Task: estimate the r2SCAN+rVV10 result for the band of the Si-O stretch of OH bonded to Si (mixed with the motion of the slab's own bonds; the lower in wavenumber of 2 such; 2 modes per cell) at the reacting site before the step O-H* + O-HfBr3* → (O)2HfBr2* + HBr (earlier: HfBr4 binds at O-H and loses Br as HBr) on amorphous SiO2 with 4.1 OH per nm² (1.5 nm² cell) (remark: not checked against measurements; one small patch, and a learned potential made the glass).
Answer: IR intensity per cell with the field normal to the surface 56 km/mol